With r²SCAN, we obtain for a neutral V<sub>Pb</sub> center in PbPd<sub>2</sub>Dy<sub>2</sub> in P4/mbm, No. 127 (Pb-rich conditions) (remark: ends as Pd on Pb's site, 4.8 Å from a vacancy of Pd) a change in total magnetic moment excluding 4f moments of 0.0 μ_B.